Computed values

the reaction Rh(acac)(cod)* → Rh(cod)* + acac* on Rh(111) precovered with 5.7 NH per nm², 1.57 nm² cell, acac: acetylacetonate, cod: 1,5-cyclooctadiene
functional: rev-vdW-DF2
d_TS(Rh-O), breaking bond: 2.59 Å
imaginary frequency of the transition state (magnitude, rigid slab): 39 cm^-1
net adsorbate charge at the transition state from Bader analysis: -0.69 e
ΔZPE‡ (forward): -0.12 eV